Calculated properties

a free-standing (100) film of 6 cation layers cut from polar orthorhombic (Pca21) ZrO2, polar axis c, 1×2 cell, bare, doped with 2 Dy for Zr and 1 O vacancy per 51 Å² cell, dopants in the outermost cation layer; r²SCAN+rVV10 (remark: not checked against measurements; the doped film is only metastable); ECN_av(Dy) 4.5; average bond length around dysprosium 2.192 Å; average Bader charge of Dy 2.08 e; nearest-neighbor Dy–Dy distance 3.80 Å; distance from the O vacancy to the nearest Dy atom 2.43 Å; mean change in the vectors of bonds distant from the dopant sites 0.02 Å
substrate-free Hf0.5Zr0.5O2 film 6 cation layers thick, cut parallel to the (101) plane of the tetragonal P42/nmc crystal, indexed on a 3.6 × 3.6 × 5.2 Å cell, Hf and Zr in alternate planes, bare, doped with 2 Dy for Hf and 1 O vacancy per 45 Å² cell, dopants in the outermost cation layer; r²SCAN+rVV10 (remark: not checked against measurements; the doped film is only metastable); ECN_av(Dy) 6.5; average bond length around dysprosium 2.337 Å; average Bader charge of Dy 2.14 e; nearest-neighbor Dy–Dy distance 3.51 Å; distance from the O vacancy to the nearest Dy atom 4.06 Å; mean change in the vectors of bonds distant from the dopant sites 0.02 Å